Computed values

GLLB-SC run on ordered CdS0.75Se0.25 (P3m1, #156), -1% equibiaxial strain in (0001) finished: electron band mass = 0.15 mₑ
PBE run on ordered TiS0.5Se1.5, two-dimensional crystal, lattice fixed to that of Sn2SSe3 finished: electron affinity χ = 5.38 eV
PBE run on double perovskite barium magnesium tungstate, -4.5% [001] uniaxial strain, lateral dimensions fixed finished: static k value = 20.9; vs experiment: unstrained Ba2MgWO6 (complex perovskite, Fm-3m): static permittivity = 19 (at microwave frequency)
PBEsol run on PtIr3Ge4 (Pm, #6) finished: density = 14.17 g/cm³, average nearest-neighbor distance = 2.473 Å, unit-cell parameter a = 5.556 Å, b-axis lattice constant = 3.577 Å, unit-cell edge length c = 6.265 Å, lattice parameter β (conventional cell) = 90.24 deg
PBEsol run on HgZnSSe (Pmm2) finished: unit-cell parameter a = 4.010 Å, b-axis lattice constant = 4.065 Å, unit-cell edge length c = 5.810 Å, density = 6.610 g/cm³, average nearest-neighbor distance = 2.422 Å
PBE+U run on K2NaFeF6 (Fm-3m, #225) finished: heat of formation = -2.97 eV per atom
LDA run on Ge2As2Te5 (P-3m1, #164), -1% equibiaxial strain in (0001) finished: strain-induced change in total energy = 1.666 meV/atom, average of the two in-plane principal stresses (tension taken as positive) = -1.019 GPa
PBEsol run on LaYAl2O6 (R32, #155), uniaxial strain ε = +1.2% along [11-20] finished: uniaxial stress (tension positive) = 3.795 GPa
PBE run on CdMnTe2 (Cm) finished: V/N = 33.9 Å^3/atom
mBJ run on ordered Sn0.2Si0.8C (Imm2, #44), -1% equibiaxial strain in (001) finished: hole effective mass (harmonic mean over directions) = 0.629 mₑ
PBE run on Bi3SbSe6, two-dimensional crystal, uniaxially strained in-plane by +2%, normal to a shortest lattice vector finished: electron affinity χ = 4.87 eV
MACE-MPA-0+D3(BJ) (machine-learned potential) run on Ga4Al4N7P (Cm, #8), -1.2% equibiaxial strain in (010) finished: V/N = 11.8 Å^3/atom
revPBE run on Cd3Hg3S5Se (P3m1, #156), -3% equibiaxial strain in (0001) (remark: doubtful: the gap is so narrow that the bands may be crossed or inverted) finished: calculated lowest direct bandgap = 0.052 eV
PBEsol run on ordered Ga0.5Al0.5Sb (R3m, #160) finished: V/N = 28.8 Å^3/atom
PBEsol run on ordered NiGe0.25Si0.75 (R3, #146), -1.2% equibiaxial strain in (0001) finished: V/N = 11.5 Å^3/atom
LDA run on ordered Ga0.5Al0.5N (R-3m, #166), under an applied pressure of 12 GPa finished: calculated lowest direct bandgap = 3.179 eV